First-principles data

Formula & System & Functional & Remark & Result \\
\hline
oxygen vacancy near the HfO₂/GaN(0001) interface & 1.9 Å from the N-face GaN (0001̄) interface (interface 2) into the amorphous HfO₂, bonded to 2 Hf & HISS & one site in one model; shallow levels aren't counted; a nearby site is lower; a lower state of another sort isn't counted; includes a wider rearrangement of the stack; a lower structure may be missing & energetically favoured charge state with E_F at the top of the GaN valence band 2 e; most stable defect charge when the Fermi energy is at the bottom of the GaN conduction band -1 e \\
a-InGaZnO₄ (cooling rate 3 K/ps) & O atom (neighbours Ga at 1.85 Å (which has 2 O), Zn at 2.00 Å (4 O), In at 2.20 Å (6 O), In at 2.36 Å (6 O); 3.06 Å from the defect) at an O vacancy holding one H (charge 0; as H on metal; the missing O was bonded to 2 In and 1 Ga; nearest metals Ga at 1.7 Å, In at 2.0 Å, In at 2.4 Å, Ga at 3.3 Å and Zn at 3.4 Å) & HSE06 on r2SCAN geometries & not checked against measurements; a learned potential made the glass; it may ionize in a larger cell; this form is never the stable one in HSE06 & isotropic hyperfine interaction constant of the ¹⁷O nucleus -49.2 MHz; ¹⁷O hyperfine coupling A_xx (smallest-magnitude principal value) -39.3 MHz; principal value of A(¹⁷O) with the second-largest magnitude -39.8 MHz; ¹⁷O HFC tensor principal value of greatest magnitude -68.5 MHz \\